Calculations on a Hf atom (in Cl3Hf; bonded to 3 Cl, and to 2 O of the surface) of reacted HfCl4 (split into Cl3Hf (on Mo and O) and Cl (on Mo)) on O-covered Mo(110) (0.50 ML, threefold sites, 2×1) (coverage 0.89 per nm²) with RPBE ΔSCF on r²SCAN+rVV10 geometries (remark: not checked against measurements; other products may be lower; less sure for a transition metal in a compound) yield a shift in Hf 4f7/2 core ionisation energy (binding energy plus adsorbate-free surface work function) relative to hafnium attached to 4 Cl in HfCl4 gas of -2.73 eV.
With r²SCAN+rVV10, we obtain for one Cu atom on defect-free freestanding single-layer InSe (where it lands) (remark: this method missed its lab check) a perpendicular distance from the mid-plane of the sheet of 2.72 angstrom.